Calculated properties

## Fe7Co [No. 187]
MACE-MPA-0 (machine-learned potential) results
elastic constant C44: 28.16 GPa
Poisson's ratio (Hill average): 0.163
longitudinal speed of sound in a polycrystal: 2.942 km/s
transverse speed of sound in a polycrystal: 1.867 km/s
elastic Debye temperature: 274.3 K